Simulation summary

HSE06 hybrid DFT predicts that carbon replacing nitrogen neighboring scandium replacing aluminum (CN–ScAl) in wurtzite aluminum nitride (charge-state-specific ground-state geometry) (remark: not checked against measurements) has a relaxation volume of the defect with charge 0 of 10.2 Å3, a dE_f/dε for biaxial strain in the (001) plane, tension positive, q = 0 of -306 meV/% and a ∂E_form/∂ε for [100] uniaxial loading with free lateral relaxation, tensile strain positive, charge 0 of -109 meV/%.
r2SCAN meta-GGA gives one S atom captured by the N monovacancy in ditantalum nitride (Ta2N) [P-31m] (lowest in energy of the symmetry-distinct N sites, S–Ta coordination number 6) (remark: rough, from a coarse k-mesh) a relaxation volume ΔV_rel of 11.0 Å3.
DD-r2SCAN predicts that S on C's site next to Sc on Si's site in 4H-SiC [P63mc] (in its lowest form at each charge) (remark: not checked against measurements) has a relaxation volume at charge +1, Fermi level at the top of the valence band of 18.1 Å3, a relaxation volume (charge state +1, electron reservoir at the CBM) of 18.5 Å3, a strain derivative of the defect formation energy, dE_f/dε, for biaxial tension in the (001) plane, q = +1, E_F at the VBM of -673 meV/% and a strain coefficient of the formation energy for uniaxial stress along [100], tension positive, charge state q = +1, E_F = VBM of -269 meV/%.
HSE06 hybrid DFT predicts that calcium replacing lanthanum neighboring the hydrogen interstitial (Ca_La–H_i) in rhombohedral perovskite lanthanum aluminum oxide (charge-state-specific ground-state geometry) (remark: rough, as the host's stress is far from linear; the pair may not be bound; not checked against measurements) has a relaxation volume at charge -2, Fermi level at the top of the valence band of 5.1 Å3, a relaxation volume (charge state -2, electron reservoir at the CBM) of 8.0 Å3, a strain derivative of the defect formation energy, dE_f/dε, for biaxial tension in the (001) plane, q = -2, E_F at the VBM of -8 meV/%, a rate of change of the formation energy with uniaxial-stress tensile strain along [100], q = -2, Fermi energy at the valence band edge, lowest value over orientations of -139 meV/% and a max ∂E_form/∂ε for [100] uniaxial stress, tension positive, maximum taken over orientations, charge state q = -2, ε_F = VBM of 69 meV/%.
HSE06 hybrid DFT predicts that Y on Zr's site next to interstitial H in monoclinic ZrO2 [P21/c] (in its lowest form at each charge) (remark: not checked against measurements) has a relaxation volume of the defect with charge 0 of 6.6 Å3, a dE_f/dε for biaxial strain in the (001) plane, tension positive, q = 0 of -155 meV/% and a ∂E_form/∂ε for [100] uniaxial loading with free lateral relaxation, tensile strain positive, charge 0 of -43 meV/%.
DD-r2SCAN gives sulfur at a substitutional site neighboring the hydrogen interstitial (S_Si–H_i) in diamond cubic silicon (charge-state-specific ground-state geometry) a relaxation volume of the defect with charge 0 of 4.4 Å3, a dE_f/dε for biaxial strain in the (001) plane, tension positive, q = 0 of -35 meV/%, a strain derivative of the defect formation energy for uniaxial stress along [110] (tensile strain positive), charge state 0, minimum over defect orientations of -22 meV/% and a rate of change of the formation energy with uniaxial-stress tensile strain along [110], q = 0, highest value over orientations of -10 meV/%.
r2SCAN meta-GGA predicts that one C atom captured by the Ru monovacancy in ruthenium oxide (RuO2) [P4_2/mnm] (C in 3-fold O coordination) (remark: run without spin, though r2SCAN would give the crystal moments; rough, from a coarse k-mesh) has a relaxation volume ΔV_rel of 0.9 Å3.
r2SCAN meta-GGA gives the oxygen interstitial neighboring an aluminum monovacancy (O_i–V_Al) in Al4Ca [I4/mmm] (V_Al at Wyckoff 4d) a defect relaxation volume (180-site supercell) of -15.3 Å3, a nearest defect atom–Al distance of 1.80 Å and an O–vacancy-centre distance of 1.74 Å.
HSE06 hybrid DFT gives C on O's site next to La on Zr's site in HfZrO4 [Pc] (an ordered alloy, in its lowest form at each charge) (remark: not checked against measurements) a relaxation volume at charge +1, Fermi level at the top of the valence band of 17.0 Å3, a relaxation volume (charge state +1, electron reservoir at the CBM) of 18.7 Å3, a strain derivative of the defect formation energy, dE_f/dε, for biaxial tension in the (001) plane, q = +1, E_F at the VBM of -406 meV/% and a strain coefficient of the formation energy for uniaxial stress along [100], tension positive, charge state q = +1, E_F = VBM of -258 meV/%.
DD-r2SCAN gives indium replacing zinc neighboring a zinc monovacancy (InZn–VZn) in wurtzite zinc(II) oxide [P6_3mc] (charge-state-specific ground-state geometry) (remark: not checked against measurements) a relaxation volume at charge +1, Fermi level at the top of the valence band of 10.3 Å3, a relaxation volume (charge state +1, electron reservoir at the CBM) of 12.7 Å3, a strain derivative of the defect formation energy, dE_f/dε, for biaxial tension in the (001) plane, q = +1, E_F at the VBM of -182 meV/%, a rate of change of the formation energy with uniaxial-stress tensile strain along [100], q = +1, Fermi energy at the valence band edge, lowest value over orientations of -51 meV/% and a max ∂E_form/∂ε for [100] uniaxial stress, tension positive, maximum taken over orientations, charge state q = +1, ε_F = VBM of -49 meV/%.
HSE06 hybrid DFT gives cadmium replacing gallium neighboring phosphorus replacing nitrogen (CdGa–PN) in hexagonal gallium(III) nitride (charge-state-specific ground-state geometry) (remark: the pair may not be bound; not checked against measurements) a relaxation volume at charge -1, Fermi level at the top of the valence band of 22.3 Å3, a relaxation volume (charge state -1, electron reservoir at the CBM) of 16.2 Å3, a strain derivative of the defect formation energy, dE_f/dε, for biaxial tension in the (001) plane, q = -1, E_F at the VBM of -438 meV/% and a strain coefficient of the formation energy for uniaxial stress along [100], tension positive, charge state q = -1, E_F = VBM of -149 meV/%.
r2SCAN meta-GGA predicts that gallium replacing tin neighboring tantalum replacing tin (GaSn–TaSn) in rutile stannic oxide [P4_2/mnm] (charge-state-specific ground-state geometry) (remark: not checked against measurements) has a relaxation volume of the defect with charge 0 of -6.9 Å3, a dE_f/dε for biaxial strain in the (001) plane, tension positive, q = 0 of 74 meV/% and a ∂E_form/∂ε for [100] uniaxial loading with free lateral relaxation, tensile strain positive, charge 0 of 15 meV/%.